{"formula": "bare monoclinic WO3(001)", "case": "ordered monolayer of the thiol C11H24S (R-SH → RS* + H*, R = undecyl, H* on a surface anion), 3.69 molecules per nm², 2 per cell", "xc": "rev-vdW-DF2", "remark": "protons moved, so the layer isn't quite the equation's product", "total number of gauche linkages in the tails [per cell]": 0, "average number of bonds between adsorbate and surface, Nb [per molecule]": 1, "mean bond length between adsorbate S and surface W [Å]": 2.86}
{"formula": "α-quartz SiO2(0001) with 9.7 geminal silanols per nm²", "case": "ordered monolayer of the aminosilane C16H34F3NSi (O-H* + R-SiMe2(NMe2) → O-SiMe2R* + HNMe2, R = 12,12,12-trifluorododecyl), 2.44 molecules per nm², 2 per cell", "xc": "rev-vdW-DF2", "total number of gauche linkages in the tails [per cell]": 0, "average number of bonds between adsorbate and surface, Nb [per molecule]": 1, "mean bond length between adsorbate Si and surface O [Å]": 1.69}